At the r2SCAN ΔSCF on r2SCAN+rVV10 geometries level, a surface N atom (bonded to 3 Si; 2.0 Å below the adsorbate-free surface's top heavy atom; N-Si 1.75 to 1.77 Å; one of 2 alike) beside intact adsorbed SiMe3(NMe2) on clean β-Si$_3$N$_4$(10$\bar{1}$0) surface (coverage 0.76 per nm²) (remark: its lab check passed, but had no case like this; a bond of the surface opens) shows a binding energy E$_b$ of the nitrogen 1s level with respect to the vacuum level of the surface without adsorbates (calibrated to one measured line) of 403.23 eV, a N 1s BE shift from the substrate signal of -0.28 eV, a N 1s BE shift from the substrate line (initial-state part only) of -0.08 eV and a core-hole screening contribution to the N 1s BE shift relative to the substrate signal of -0.20 eV.